First-principles data

At the a learned potential, on a structure that the potential relaxed and DFT didn't level, Sc$_{19}$CsC$_{14}$ (I4/m) shows a volume of the MLFF-optimized structure without DFT optimization of 15.74 Å3/atom, an energy of formation ΔE$_{f}$ from a machine-learned interatomic potential at the geometry optimized with that potential rather than DFT of -0.505 eV/atom and a ML-potential decomposition energy (negative if stable, structure relaxed by the potential and not by DFT) of 118 meV atom⁻¹.